- α-cristobalite SiO2(101) surface with a single-silanol density of 4.9 nm⁻², reaction O-HfCl3* + MeOH → O-HfCl2(OMe)* + HCl (co-reactant's ligand exchange; following O-H* + HfCl4 → O-HfCl3* + HCl; the grafted Hf is bonded to one O and one OH of the surface), surface cell area 1.63 nm²: HSE06-D3(BJ)//r2SCAN+rVV10 (remark: not checked against measurements) pre-reaction adsorption energy, negative when bound -1.10 eV, reaction energy after desorption of the gaseous product, relative to the separated reactants 0.21 eV, energy change from the separated reactants to the separated products, at the energetically preferred site found 0.09 eV, reaction energy to the adsorbed product state, referenced to the separated reactants, before desorption -0.15 eV, ΔE_des of the gaseous product 0.36 eV
- H-covered Si(001)-2×1, strained by +3.0% in its plane, reaction BH3(g) + H* → BH2* + H2(g) (exchange with a surface group; the two bonds swap partners) at a surface Si atom, 2.51 nm² cell: rev-vdW-DF2//r2SCAN+rVV10 (remark: not checked against measurements) pre-reaction adsorption energy, negative when bound -0.83 eV, reaction energy after desorption of the gaseous product, relative to the separated reactants -0.18 eV, reaction energy to the adsorbed product state, referenced to the separated reactants, before desorption -0.23 eV, ΔE_des of the gaseous product 0.04 eV